Simulation summary

With r²SCAN with spin–orbit coupling, we obtain for SrB2Br8 (space group C2/c) a r2SCAN gap with the coupling of 4.65 eV.
With r²SCAN with spin–orbit coupling, we obtain for AlGaMgO$_{4}$ (space group P4$_{1}$22) a r2SCAN gap with the coupling of 4.85 eV.
With r²SCAN with spin–orbit coupling, we obtain for C$_{2}$H$_{5}$CuINS (space group P31c) a r2SCAN gap with the coupling of 1.62 eV.
Calculations on Rb$_{4}$B$_{9}$S$_{9}$ (space group P$\bar{1}$) with r²SCAN with spin–orbit coupling yield a r2SCAN gap with the coupling of 3.43 eV.
With r²SCAN with spin–orbit coupling, we obtain for ZrNa$_{2}$GeSe$_{4}$ (space group P2/m) a r2SCAN gap with the coupling of 0.37 eV.
Calculations on BeBr$_{2}$·H$_{2}$O (space group Cmc2$_{1}$) with r²SCAN with spin–orbit coupling yield a r2SCAN gap with the coupling of 4.94 eV.
Calculations on NbCuK$_{2}$Se$_{4}$ (space group Fddd) with r²SCAN with spin–orbit coupling yield a r2SCAN gap with the coupling of 1.84 eV.
With r²SCAN with spin–orbit coupling, we obtain for AuK$_{3}$Ge$_{4}$ (space group Pmmn) a r2SCAN gap with the coupling of 0.89 eV.
Calculations on C$_{15}$H$_{11}$N$_{3}$O$_{6}$ (space group P$\bar{1}$) with r²SCAN with spin–orbit coupling yield a r2SCAN gap with the coupling of 2.85 eV.
With r²SCAN with spin–orbit coupling, we obtain for Mo$_{12}$Hf$_{3}$PbK$_{10}$O$_{48}$ (space group R$\bar{3}$) a r2SCAN gap with the coupling of 3.19 eV.
Calculations on Au$_{2}$CsF$_{7}$ (space group C2/c) with r²SCAN with spin–orbit coupling yield a r2SCAN gap with the coupling of 2.27 eV.
Calculations on Be$_{2}$Zn$_{2}$K$_{2}$Si$_{3}$O$_{11}$ (space group Imma) with r²SCAN with spin–orbit coupling yield a r2SCAN gap with the coupling of 4.34 eV.